DFT results

gallium mononitride (No. 186), wurtzite-type, compressed along [0001] with transverse and shear stresses relaxed to zero by DFT-r2SCAN → distance between the Ga-N neighbours that the load stretches most (at 10% compressive strain) 1.937 Å, distance between the Ga-N neighbours that the load stretches most (at 12% compressive strain) 1.939 Å, distance between the Ga-N neighbours that the load stretches most (at 12.8% compressive strain) 1.940 Å, distance between the Ga-N neighbours that the load stretches most (at 14% compressive strain) 1.943 Å, distance between the Ga-N neighbours that the load stretches most (at 16% compressive strain) 1.951 Å